Computed values

the conversion of surface-bound CH₃CH(CH₃)OH to surface-bound CH₃CH(CH₃)O and one H adatom on Ru(0001) with acac preadsorbed at an areal density of 2.5 nm⁻² (1.59 nm² cell, acac: acetylacetonate) was studied in harmonic transition-state theory on optB88-vdW//rev-vdW-DF2 (remark: the same calculation in rev-vdW-DF2 missed its lab check on clean surfaces' barriers; the barrier may be too high, as the path starts above the reactants' lowest state; may be too fast, as any rise to the separated fragments isn't counted), where its log10 of the forward rate constant in s⁻¹ at 200 °C equals 5.9, its log10 of the forward rate constant in s⁻¹ at 300 °C equals 7.2 and its log10 of the forward rate constant in s⁻¹ at 400 °C equals 8.2.
CH₃CH₂OH* dissociation to CH₃CH₂O* and H* on the PhEt-covered Mo(110) surface (1.7 PhEt/nm²) (1.75 nm² cell, PhEt: ethylbenzene) was studied in harmonic transition-state theory on optB88-vdW//rev-vdW-DF2 (remark: the same calculation in rev-vdW-DF2 missed its lab check on clean surfaces' barriers; the search may have missed a lower arrangement of the layer), where its log10 of the forward rate constant in s⁻¹ at 200 °C equals 12.1, its log10 of the forward rate constant in s⁻¹ at 300 °C equals 12.2, its log10 of the forward rate constant in s⁻¹ at 400 °C equals 12.2 and its log10 of the reverse rate coefficient in s⁻¹ per surface site at 300 °C, for unit coverages of the reacting species equals -2.1.
Within harmonic transition-state theory on RPBE//rev-vdW-DF2, the reaction CH3CH(CH3)N* → CH3C(CH3)N* + H* on Al-terminated NiAl(100) is found to have a log10 of the forward rate constant in s⁻¹ at 200 °C of 10.5, a log10 of the forward rate constant in s⁻¹ at 300 °C of 10.9, a log10 of the forward rate constant in s⁻¹ at 400 °C of 11.2 and a log10 of the reverse rate coefficient in s⁻¹ per surface site at 300 °C, for unit coverages of the reacting species of 4.8.
Within harmonic transition-state theory on r²SCAN+rVV10//rev-vdW-DF2, the transfer of HN(CH₃)₂ from adsorbed Ta(HN(CH₃)₂)(NH) onto the N-terminated ε-TaN(10-11) surface to leave adsorbed Ta(NH) (remark: the same calculation in rev-vdW-DF2 missed its lab check on barriers) is found to have a log10 of the forward rate constant in s⁻¹ at 200 °C of 4.2, a log10 of the forward rate constant in s⁻¹ at 300 °C of 5.8, a log10 of the forward rate constant in s⁻¹ at 400 °C of 6.9 and a log10 of the reverse rate coefficient in s⁻¹ per surface site at 300 °C, for unit coverages of the reacting species of 4.3.
Within harmonic transition-state theory on r²SCAN+rVV10//rev-vdW-DF2, surface decomposition of SiBr₂I₂* to SiBr₂I* + I* on the Si termination of Mo₅Si₃(110) (remark: the same calculation in rev-vdW-DF2 missed its lab check on barriers; a much lower path may exist; DFT didn't follow the whole path) is found to have a log10 of the forward rate constant in s⁻¹ at 200 °C of -5.5, a log10 of the forward rate constant in s⁻¹ at 300 °C of -2.3, a log10 of the forward rate constant in s⁻¹ at 400 °C of 0.0, a log10 of the reverse rate coefficient in s⁻¹ per surface site at 300 °C, for unit coverages of the reacting species of -5.9 and a log10 of the reactive sticking coefficient at 300 °C of -0.1.
Within harmonic transition-state theory on RPBE//rev-vdW-DF2, the reaction Ni(CH2CHCH2)(Cp)* → Ni(CH2CCH2)(Cp)* + H* on Ni-terminated δ-Ni2Si(100) (axes b < a < c) precovered with 13.4 Si per nm² (periodic surface cell of 1.05 square nanometres) (remark: the surface itself rearranges; may be too fast, as any rise to the separated fragments isn't counted) is found to have a log10 of the forward rate constant in s⁻¹ at 200 °C of -10.2, a log10 of the forward rate constant in s⁻¹ at 300 °C of -6.0, a log10 of the forward rate constant in s⁻¹ at 400 °C of -3.0 and a log10 of the reactive sticking coefficient at 300 °C of -16.4.
the reaction HfHNF* → HfNF* + H* on Hf/N-terminated HfN(100) was studied in harmonic transition-state theory on rev-vdW-DF2 (remark: this method missed its lab check on barriers), where its log10 of the forward rate constant in s⁻¹ at 200 °C equals 2.8, its log10 of the forward rate constant in s⁻¹ at 300 °C equals 4.7, its log10 of the forward rate constant in s⁻¹ at 400 °C equals 6.1 and its log10 of the reverse rate coefficient in s⁻¹ per surface site at 300 °C, for unit coverages of the reacting species equals 9.3.
bond scission in IrCl(CO)₃* to give IrCl(CO)₂* and CO* on Ir(111) with a pre-existing CH₃ adlayer of density 5.8 nm⁻² (periodic surface cell of 1.03 square nanometres) was studied in harmonic transition-state theory on r²SCAN+rVV10//rev-vdW-DF2 (remark: the same calculation in rev-vdW-DF2 missed its lab check on clean surfaces' barriers; an adsorbed state may be short-lived; the saddle has no imaginary mode on a rigid slab; the layer rearranges into a higher form than its reference, and a lower one may exist; may be too fast, as any rise to the separated fragments isn't counted), where its log10 of the forward rate constant in s⁻¹ at 200 °C equals 9.7, its log10 of the forward rate constant in s⁻¹ at 300 °C equals 10.3 and its log10 of the forward rate constant in s⁻¹ at 400 °C equals 10.7.
Within harmonic transition-state theory on rev-vdW-DF2, the reaction CHCHCCHCHCHO* + O* → CHCHCCHCHCO* + OH* on Rh(100) (remark: this method missed its lab check on barriers) is found to have a log10(kf/s⁻¹) at 200 °C, per site at unit coverages of 1.8, a log10(kf/s⁻¹) at 300 °C, per site at unit coverages of 3.8, a log10(kf/s⁻¹) at 400 °C, per site at unit coverages of 5.1 and a log10 of the reverse rate coefficient in s⁻¹ per surface site at 300 °C, for unit coverages of the reacting species of 0.1.
the reaction Rh(CH₂CHCH₂)(CH₂CHCH)* → Rh(CH₂CHCH₂)* + CH₂CHCH* on the Al/Rh termination of RhAl(110) precovered by I at 3.0 per nm² (periodic surface cell of 1.01 square nanometres) was studied in harmonic transition-state theory on rev-vdW-DF2 (remark: this method missed its lab check on clean surfaces' barriers; the barrier may be too high, as the path starts above the reactants' lowest state; the saddle has no imaginary mode on a rigid slab; the barrier may be too low, as DFT didn't follow the whole path), where its log10 of the forward rate constant in s⁻¹ at 200 °C equals -2.5, its log10 of the forward rate constant in s⁻¹ at 300 °C equals 0.2, its log10 of the forward rate constant in s⁻¹ at 400 °C equals 2.1 and its log10 of the reverse rate coefficient in s⁻¹ per surface site at 300 °C, for unit coverages of the reacting species equals 1.5.
the reaction Al(C2H5)3* → Al(C2H5)2* + C2H5* on Al-terminated γ-TiAl(110) precovered with 17.5 F per nm² (periodic surface cell of 1.37 square nanometres) was studied in harmonic transition-state theory on RPBE//rev-vdW-DF2 (remark: the surface itself rearranges; the layer has a lower arrangement that the search missed; the barrier may be too high, as the path starts above the reactants' lowest state; the search may have missed a lower arrangement of the layer; may include a further rebuilding of the surface; may be too fast, as any rise to the separated fragments isn't counted), where its log10 of the forward rate constant in s⁻¹ at 200 °C equals 2.0, its log10 of the forward rate constant in s⁻¹ at 300 °C equals 3.8 and its log10 of the forward rate constant in s⁻¹ at 400 °C equals 5.0.
the reaction CN* → C* + N* on Al/Cu-terminated η2-CuAl(001) (axes b < c < a) was studied in harmonic transition-state theory on rev-vdW-DF2 (remark: this method missed its lab check on barriers), where its log10 of the forward rate constant in s⁻¹ at 200 °C equals -16.4, its log10 of the forward rate constant in s⁻¹ at 300 °C equals -11.4, its log10 of the forward rate constant in s⁻¹ at 400 °C equals -7.9 and its log10 of the reverse rate coefficient in s⁻¹ per surface site at 300 °C, for unit coverages of the reacting species equals -3.2.